With PBEsol on r2SCAN geometries, we obtain for zirconium interstitial in amorphous W₄N (geometry-optimized from the largest cavities, site average) (remark: the same calculation in r2SCAN missed its lab check; a learned potential made the glass; other atoms move most in some hops; the glass settled further at some sites; single hops understate the barrier to diffusion) an activation energy of the lowest-barrier elementary jump of 2.47 eV and a dissolution energy at the saddle point of the lowest-barrier hop, relative to bulk Zr of 2.31 eV.
With RPBE ΔSCF on r2SCAN+rVV10 geometries, we obtain for a surface Cu atom (bonded to 9 Cu, and to Br of the adsorbate; level with the adsorbate-free surface's top heavy atom; one of 9 alike) beside reacted SbBr3 (split into Sb (on Cu) and 3 × Br (on Cu)) on adsorbate-free Cu(111) (at a coverage of 1.14/nm²) (remark: its lab check passed, but had no case like this; other products may be lower) a binding energy of the Cu 2p3/2 photoemission line (zero at the Fermi level, calibrated using one measured line) of 932.63 eV and a ΔE_B(Cu 2p3/2) relative to the substrate line of -0.18 eV.
With HISS, we obtain for interstitial-type O defect near the boundary of non-crystalline La₂O₃ on non-crystalline SiO₂ (at a depth of 5.3 Å in amorphous La₂O₃ from interface 1, bonded to 3 La + 1 O for q = +2 and to 4 La for q = -2) (remark: one site in one model; the same calculation in HSE06 missed its lab check) a +2/0 CTL referenced to the VBM of amorphous La₂O₃ of 1.74 eV.
Calculations on a C atom (in a molecule with no bond to the surface; bonded to 3 H and Si; 3.2 Å above the adsorbate-free surface's top heavy atom; one of 2 alike) of intact adsorbed SiMe3(OMe) on Ru(0001)-p(2×2)-O (θ = 1/4, hcp sites) (at a coverage of 0.99/nm²) with RPBE ΔSCF on r2SCAN+rVV10 geometries (remark: not checked against measurements; the hole is probably overscreened in this small cell) yield a core-level C 1s binding-energy shift (relative to C bonded to 3 H and Si in gaseous SiMe3(OMe), after adding the adsorbate-free surface's work function) of -0.13 eV.
Calculations on interstitial B at the coincidence interface of Pnma NiSi(010) with Ta-terminated WC-type TaN(0001) (area per solute 1.42 nm², supercell with 5:19 surface cells, rotation angle 7.4°, in-plane strains in TaN of 3.5% and -3%) with r2SCAN (remark: this method missed its lab check; an idealized interface, with no sites tried inside the TaN; the host has moments that may be an artifact; the conductor would break within itself first) yield a ΔW_sep per solute atom (Rice-Wang), solute on the TaN fracture surface, negative for embrittlement of -0.09 eV and an areal change in work of separation caused by the solute (negative if embrittling), solute on the TaN fracture surface of -0.01 J m-2.
With r2SCAN on HSE06 geometries, we obtain for an Al–F defect pair (Al(Zr)–F(O)) in monoclinic ZrO₂ (P2₁/c) (charge +1, spin 1/2, on the O site with 3 Zr at a mean 2.09 Å, about C1 symmetry, nucleus: F with 2 Zr at 2.22 to 2.23 Å and 1 Al at 2.38 Å, part of the defect, 2.64 Å from the atom with the most spin) (remark: a lower, rearranged state exists) a spin density integrated over the atom's Voronoi cell of 0.002 electrons.
With LC-ωPBE-D3(BJ)/SMD//B3LYP-D4, we obtain for aqueous-phase oxidation of the Si-Si bond of SiH(OSiH₃)(SiH₃)-SiH₃ (Si native-oxide cluster model) by H₂O₂ + HCl (one-step oxidation mechanism, with 3 additional explicit waters, etchant as a preformed complex at 1 M) (remark: this method missed its lab check) a complexation free energy at 25 °C (reactant complex minus separated reactants) of 30.3 kJ/mol, a G_TS − G_reactants (separated reactants) for making 2 Si-O bonds, breaking Si-Si and O-O and transferring 2 H, at 25 °C of 129.1 kJ/mol and a ΔG_PC relative to isolated reactants (T = 25 °C) of -491.9 kJ/mol.
Calculations on N₂(ads) on PF₃-precovered Rh(111) with a PF₃ areal density of 3.0 × 10^14 cm⁻² (supercell area of 1.01 nm²) with RPBE//rev-vdW-DF2 (remark: the same calculation in rev-vdW-DF2 missed its lab check on clean surfaces) yield an E_ads (negative if bound) of -0.20 eV and an adsorption energy difference from the bare surface (positive if weaker) of 0.01 eV.